Simulation summary

1. zb-AlN:Sc with Sc on 58.3% of cation sites, stress-free, one quasi-random Sc28Al20N48 cell: HSE06 on r2SCAN+rVV10 geometries (remark: not checked against measurements) energy relative to the rock salt phase 225.5 meV per formula unit